amorphous WO$_{3}$ with 4.1 OH/nm² (native-oxide model for W) after O-H* + MoOCl$_{4}$ → O-MoOCl$_{3}$* + HCl, H2 adsorbed, simulation cell cross-section 1.46 nm²
functional: r2SCAN+rVV10
remark: one patch of a glass that a learned potential made; the precursor's own reaction is doubtful; the reference surface relaxed to a lower form
shortest distance from the molecule's H to the surface's H: 2.31 Å
net Bader charge of the adsorbed molecule: 0.01 e

uncovered cubic TaN(100) in a distorted form, H2 adsorbed on a full inhibitor layer of pyridine (bound by pyridine → C5H4N* + ½ H2; 5.2 per nm²), simulation cell cross-section 1.54 nm²
functional: r2SCAN+rVV10
remark: its electronic state is in doubt; the ideal slab's distortion is peculiar to this cell
shortest distance from the molecule's H to the surface's H: 2.61 Å
net Bader charge of the adsorbed molecule: 0.00 e

β-Si$_{3}$N$_{4}$(0001) with Si-H and NH surface densities of 6.0 and 6.0 nm⁻², bis(cyclopentadienyl)ruthenium adsorbed, simulation cell cross-section 1.50 nm²
functional: r2SCAN+rVV10
shortest distance from the molecule's H to the surface's H: 2.02 Å
net Bader charge of the adsorbed molecule: 0.00 e

amorphous HfO$_{2}$ with 6.7 OH per nm² on which Mo(cht)(CO)$_{3}$ has adsorbed as Mo(cht)(CO)$_{2}$* with release of CO, H2 adsorbed, simulation cell cross-section 1.19 nm²
functional: r2SCAN+rVV10
remark: one patch of a glass that a learned potential made; the precursor's own reaction is doubtful; the reference surface relaxed to a lower form
shortest distance from the molecule's H to the surface's H: 2.24 Å
net Bader charge of the adsorbed molecule: 0.00 e

amorphous InGaZnO$_{4}$ at 6.9 OH per nm² with surface O-MoOCl$_{3}$* formed via O-H* + MoOCl$_{4}$ → O-MoOCl$_{3}$* + HCl, H2 adsorbed, simulation cell cross-section 1.16 nm²
functional: r2SCAN+rVV10
remark: one patch of a glass that a learned potential made; the precursor's own reaction is doubtful; the reference surface relaxed to a lower form; the slab has a lower form
shortest distance from the molecule's H to the surface's H: 2.16 Å
net Bader charge of the adsorbed molecule: 0.01 e

H-terminated 4H-SiC(0001) (one H per surface Si atom), tetrakis(tert-butoxo)hafnium adsorbed, simulation cell cross-section 1.56 nm²
functional: r2SCAN+rVV10
remark: on the hexagonally stacked one of this polytype's two terraces
shortest distance from the molecule's H to the surface's H: 2.51 Å
net Bader charge of the adsorbed molecule: -0.02 e

bare C54-TiSi2(001), H2 adsorbed on a full inhibitor layer of ethanol (bound by EtOH → C2H5O* + H*; 5.1 per nm²), 1.57 nm² cell
functional: r2SCAN+rVV10
remark: the reference surface relaxed to a lower form; the slab has a lower form
shortest distance from the molecule's H to the surface's H: 2.78 Å
net Bader charge of the adsorbed molecule: 0.00 e

bare Cu(111), H2 adsorbed on a full inhibitor layer of 1,3-dimethylimidazol-2-ylidene (bound by IMe → C5H7N2* + ½ H2; 3.4 per nm²), 1.48 nm² cell
functional: r2SCAN+rVV10
shortest distance from the molecule's H to the surface's H: 2.51 Å
net Bader charge of the adsorbed molecule: -0.01 e

bare Pt(111), H2 adsorbed on a full inhibitor layer of butanethiol (bound by BuSH → C4H9S* + ½ H2; 5.4 per nm²), 1.67 nm² cell
functional: r2SCAN+rVV10
remark: the reference surface relaxed to a lower form
shortest distance from the molecule's H to the surface's H: 2.64 Å
net Bader charge of the adsorbed molecule: 0.00 e

TiN(111), with a full layer of O in the places of the next N, and H on one O in three, carrying the product of Ru(chd)(CO)3 → Ru(chd)(CO)2* + CO, H2 adsorbed, simulation cell cross-section 0.93 nm²
functional: r2SCAN+rVV10
shortest distance from the molecule's H to the surface's H: 2.04 Å
net Bader charge of the adsorbed molecule: 0.01 e

Si(100)-(2×1), with one H on each dimer atom, H2 adsorbed on a full inhibitor layer of butylphosphonic acid (bound by BuPO3H2 + H* → PC4H10O3* + H2; 5.1 per nm²), 1.18 nm² cell
functional: r2SCAN+rVV10
shortest distance from the molecule's H to the surface's H: 2.63 Å